{"compound": "Al₃Ru₂", "space_group": "I4/mmm, tetragonal", "system": "atomic site-swapping disorder, chemical long-range order 0.75 on a scale from 0 for random to 1 for ordered", "method": "PBEsol", "density [g/cm³]": 6.84, "volume change from the perfect crystal with as many sites (uncertain by 0.5 points or more) [%]": 2.0}
{"compound": "amorphous In-Ga-Zn oxide (In:Ga:Zn = 3:1:2)", "system": "O atom (bonded to 3 In and 1 Zn; 3.34 Å from the defect) at an O vacancy holding one H (charge +1; as H on metal; the missing O was bonded to 4 In; nearest metals In at 2.1 Å, In at 2.3 Å, In at 2.3 Å, In at 2.5 Å and Ga at 3.5 Å)", "method": "r2SCAN", "remark": "such values missed their lab check; a learned potential made the glass", "quadrupole coupling C_Q of ¹⁷O [MHz]": -1.84, "field-gradient asymmetry η": 0.35}
{"compound": "bare GaN(10-10)", "system": "etch step CF4(g) → CF3 (on 1 Ga and 1 N) + F (on 1 Ga) (CF4 breaking its C-F bond), 0.99 nm² cell", "method": "HSE06-D3(BJ)//r2SCAN+rVV10", "remark": "not checked against measurements", "activation barrier (from the adsorbed state) [eV]": 2.05, "transition-state energy (relative to the separated reactants) [eV]": 1.82, "reverse barrier [eV]": 4.48, "overall barrier (largest rise from any state to a later one) [eV]": 2.05}
{"compound": "Mn at the symmetric Σ7 (213̄0)[0001] tilt GB in hexagonal close-packed Ru", "system": "Ru-site substitution, solute areal density 3.28 nm⁻²", "method": "r2SCAN + Landauer transport", "remark": "this method missed its lab check on pure metals' clean boundaries; what a magnetic solute adds depends strongly on the functional; may not be converged", "specific resistance added to the clean boundary's [fΩ m²]": 0.177, "specific resistance [fΩ m²]": 0.753, "mean electron reflection probability [%]": 52.5, "Landauer conductance per area [×10¹⁵ S/m²]": 0.6966}
{"compound": "amorphous InGaZnO₄ generated with a cooling rate of 3 K/ps", "system": "Ga atom (bonded to 4 O; 3.87 Å from the defect) (the lower in coupling of 2 such) at interstitial H (charge -1; as H on metal; nearest metals Zn at 1.8 Å, In at 1.9 Å, Zn at 2.5 Å, In at 3.4 Å and Zn at 3.5 Å)", "method": "LAK on r2SCAN geometries", "remark": "such values missed their lab check; a learned potential made the glass; usually not the lowest form at this charge; includes a lasting rearrangement of the glass; the sign means little, as η is near 1", "quadrupole coupling C_Q of ⁷¹Ga [MHz]": -17.2}
{"compound": "reaction SnClBr₃(g) → SnBr₃(g) + Cl(g)", "method": "CCSD(T)//ωB97X-D3(BJ)", "remark": "not checked against measurements", "bond dissociation energy at 0 K [eV]": 3.50}
{"compound": "gas-phase reaction of IrCl(CO)₂ with NH₃ giving the oxidative-addition product IrH(NH₂)Cl(CO)₂", "method": "ωB97X-D3(BJ)", "reaction entropy at 298 K and 1 bar [J/(mol K)]": -159.0, "zero-point contribution to the reaction enthalpy [kJ/mol]": 4.2}
{"compound": "cubic TiSrO₃", "space_group": "Pm3̄m, cubic", "system": "interstitial hydrogen, dopant-favourable growth limit, μ_H − μ_H(elemental) = -0.71 eV", "method": "r2SCAN with HSE06 band edges + a hydrogenic model with r2SCAN's band mass", "remark": "a lower state may be missing; not checked against measurements", "formation energy with Fermi level at valence band top (charge 0) [eV]": 1.99}